First-principles data

Q: What does DFT (r2SCAN) give for bismuth manganese niobium oxide (Bi3MnNb12O36) (space group P1) (element: Mn)?
A: The V_zz(Mn) is 5.15 10²¹ V/m², the asymmetry parameter of the electric field gradient at the manganese site is 0.67, the quadrupole coupling constant (QCC) of manganese-55 is 41.09 MHz and the ν_NQR (⁵⁵Mn, highest-frequency line) is 11.49 MHz.